First-principles data

| crystal | symmetry | method | remark | enthalpy of mixing ΔH_mix from the R3̄m end members Sc₂ZnAl₃ and Hf₂ZnAl₃ [meV per atom] |
|---|---|---|---|---|
| Al₆Hf₃ScZn₂ | R3m | MS0 | doubtful: it includes the strain energy of another functional's geometry | 13.89 |
| Al₃HfScZn | R3m | LDA (VWN) | doubtful: it includes the strain energy of another functional's geometry | 19.80 |